First-principles data

PBEsol predicts that Ta2W3C2N3 (#156) has a formation energy from the elements of -0.70 eV atom⁻¹.
PBE gives Hf2ZrMoN4 (P4mm) (on the lattice of Hf2TiMoN4) a mean distance to the closest neighbouring atom of 2.168 Å and a ⟨d⟩ from the Zr site to its 6 NNs of 2.229 Å.
PBEsol predicts that the Pt-Cu-Al compound Pt2CuAl (#119) (constrained to the Ag2CuAl lattice) (remark: doubtful) has a direction-averaged Drude plasma frequency of 5.614 eV and a basal-plane Drude plasma energy ħω_p of 4.674 eV.
PBE predicts that a nanosheet of tin oxide SnO has an ionisation energy of 5.35 eV.
r2SCAN predicts that the cesium sodium osmium oxide CsNaOs4O12 (#119) has a DOS near E_F (about ±0.4 eV) of 0.523 states/eV per atom.
BLYP gives Al4SbAs3 (#215) an atomic volume of 26.2 A^3/atom.
r2SCAN predicts that galena (PbS) has a polycrystalline shear modulus in the Voigt-Reuss-Hill approximation of 33.51 GPa, an E_Hill of 84.93 GPa, an elastic constant C11 of 146.6 GPa, an elastic constant C12 of 17.83 GPa and an elastic constant C44 of 20.95 GPa. When it is measured, the shear modulus is 34.3 GPa (isotropic-solid value), the Young's modulus is 71.5 GPa (galena), the C11 is 127 GPa (galena, single crystal, 298 K), the C12 is 29.8 GPa (300 K) and the C44 is 25 GPa (galena, single crystal, 298 K).
MACE-MPA-0 (machine-learned potential) predicts that the strontium manganese arsenide SrMn2As2 (#164) has a formation energy from the elements of -0.48 eV atom⁻¹.